Calculated properties

harmonic transition-state theory on rev-vdW-DF2 run on the reaction Rh(acac)(cod)* → Rh(cod)* + acac* on Rh(211) precovered with 1.1 acac per nm², 1.78 nm² cell, acac: acetylacetonate, cod: 1,5-cyclooctadiene (remark: this method missed its lab check on clean surfaces' barriers; the barrier may be far too high, as the path may not begin at the reactant's lowest pose; may be too fast, as any rise to the separated fragments isn't counted) finished: decadic logarithm of the forward rate coefficient in s⁻¹ at 200 °C = -3.3, decadic logarithm of the forward rate coefficient in s⁻¹ at 300 °C = -0.2, decadic logarithm of the forward rate coefficient in s⁻¹ at 400 °C = 1.9, decadic logarithm of the reactive sticking coefficient at 300 °C in the absence of blocking by the layer = 0.0
harmonic transition-state theory on r2SCAN+rVV10//rev-vdW-DF2 run on the reaction Mo(HN(CH3)2)(N(CH3)2)3N* → Mo(N(CH3)2)3N* + HN(CH3)2* on Mo/N-terminated β-Mo2N(001) (remark: the same calculation in rev-vdW-DF2 missed its lab check on barriers; only an estimate, as no saddle converged) finished: decadic logarithm of the forward rate coefficient in s⁻¹ at 200 °C = 4.9, decadic logarithm of the forward rate coefficient in s⁻¹ at 300 °C = 6.7, decadic logarithm of the forward rate coefficient in s⁻¹ at 400 °C = 7.9, log10 k_b (s⁻¹ per site, unit coverages) at 300 °C = -7.9
harmonic transition-state theory on RPBE//rev-vdW-DF2 run on splitting of surface-bound COH into surface-bound CO and one hydrogen adatom on the molybdenum/silicon-terminated (110) face of tetragonal MoSi2 finished: decadic logarithm of the forward rate coefficient in s⁻¹ at 200 °C = 4.5, decadic logarithm of the forward rate coefficient in s⁻¹ at 300 °C = 5.9, decadic logarithm of the forward rate coefficient in s⁻¹ at 400 °C = 7.0, log10 k_b (s⁻¹ per site, unit coverages) at 300 °C = -3.8
harmonic transition-state theory on optB88-vdW//rev-vdW-DF2 run on reaction N2H4* → 2 NH2* on Ir(211) precovered with 1.6 hfac per nm², 1.82 nm² cell, hfac: hexafluoroacetylacetonate (remark: the same calculation in rev-vdW-DF2 missed its lab check on clean surfaces' barriers) finished: decadic logarithm of the forward rate coefficient in s⁻¹ at 200 °C = 11.7, decadic logarithm of the forward rate coefficient in s⁻¹ at 300 °C = 12.0, decadic logarithm of the forward rate coefficient in s⁻¹ at 400 °C = 12.2, log10 k_b (s⁻¹ per site, unit coverages) at 300 °C = -5.9